## film of R3̄m As(0001) on P6₃/mmc WS₂(0001)
r2SCAN+rVV10 with HSE06 band edges results
remark: this method failed a lab check: a barrier's change between two metals on one substrate
n-type Schottky barrier: 0.398 eV
p-type Schottky barrier: 1.11 eV

## monolayer WSi2N4 on Cu(111)
r2SCAN+rVV10 with HSE06 band edges results
remark: this method failed a lab check: a barrier's change between two contacts, against spectra
n-type Schottky barrier: 1.26 eV
p-type Schottky barrier: 1.44 eV